## Ir₂NbCd (P4/mmm, #123)
WC results
near-Fermi-level density of states (DOS, window half-width ≈ 0.2 eV): 0.667 states/eV per atom
Fermi-surface average of vF: 5.528 10⁵ m/s

## ZrMoC2 (R3m)
r2SCAN meta-GGA results
near-Fermi-level density of states (DOS, window half-width ≈ 0.2 eV): 0.662 states/eV per atom

## InLu₂La (P4/mmm, #123)
HSE12s results
near-Fermi-level density of states (DOS, window half-width ≈ 0.2 eV): 0.800 states/eV per atom
Fermi-surface average of vF: 3.256 10⁵ m/s

## tricopper silicide (P4/mmm, #123)
r2SCAN meta-GGA results
near-Fermi-level density of states (DOS, window half-width ≈ 0.2 eV): 0.243 states/eV per atom
Fermi-surface average of vF: 8.934 10⁵ m/s
intraband plasma frequency ωp (isotropic average): 7.447 eV
in-plane Drude plasma frequency: 7.745 eV
bare c-axis plasma frequency ωp,c: 6.810 eV
directionally averaged resistivity–mean free path product: 9.412 10⁻¹⁶ Ω m²